HSE run on MoVTaC2(11-20) surface (space group R3m, no. 160), d_slab = 6.0 Å finished: density of electronic states g(E) within roughly 0.2 eV on either side of the Fermi level = 0.361 states/eV per atom
r²SCAN run on CaY4Rh5 (space group P4/mmm), (110) surface, 7.2 Å film finished: theoretical E_gap = 0.00 eV
HLE17 run on B2NP(1 1 0) surface (space group Pmc21, no. 26), d_slab = 5.0 Å finished: theoretical minimum direct band gap = 2.955 eV
r²SCAN run on AlGaCo4Ti2 (space group P4/mmm, no. 123) finished: cell parameter a = 4.097 angstrom, lattice parameter c = 5.797 angstrom